{"formula": "(301)-oriented cubic Ta4SrLi3O12 surface", "sg": "No. 204", "xc": "r²SCAN+rVV10", "surface energy [J/m2]": 1.4}
{"formula": "(312)-oriented tetragonal PtMg2H surface", "sg": "No. 140", "xc": "DFT (r2SCAN)", "surface energy [J/m2]": 1.1}
{"formula": "(110)-oriented orthorhombic Ta2Sn2Pb4O13 surface", "sg": "No. 20", "xc": "DFT (r2SCAN)", "surface energy [J/m2]": 1.1}
{"formula": "(101)-oriented tetragonal Sn2GaBr5 surface", "sg": "No. 140", "xc": "r²SCAN+rVV10", "surface energy [J/m2]": 0.2}
{"formula": "(331)-oriented cubic Tc2VTa surface", "sg": "No. 225", "xc": "DFT (r2SCAN)", "surface energy [J/m2]": 3.4}
{"formula": "(210)-oriented orthorhombic Ga2MgSiAs4 surface", "sg": "No. 31", "xc": "r²SCAN+rVV10", "surface energy [J/m2]": 0.7}
{"formula": "Ca6Sn2NF", "sg": "Fm-3m", "case": "(221) surface", "xc": "DFT (r2SCAN)", "remark": "may be polar", "surface energy [J/m2]": 0.9}
{"formula": "Mn2B2H", "sg": "I41/amd", "case": "(001) surface", "xc": "DFT (r2SCAN)", "surface energy [J/m2]": 1.4}
{"formula": "(101)-oriented orthorhombic HfBaTe3 surface", "sg": "No. 62", "xc": "DFT (r2SCAN)", "surface energy [J/m2]": 0.3}
{"formula": "(101)-oriented monoclinic TaBiCa2O6 surface", "sg": "No. 4", "xc": "DFT (r2SCAN)", "surface energy [J/m2]": 0.9}
{"formula": "(11-24)-oriented hexagonal BeScSi surface", "sg": "No. 194", "xc": "r²SCAN+rVV10", "surface energy [J/m2]": 2.0}
{"formula": "(1-31)-oriented triclinic Zr7MgO15 surface", "sg": "No. 2", "xc": "DFT (r2SCAN)", "surface energy [J/m2]": 1.1}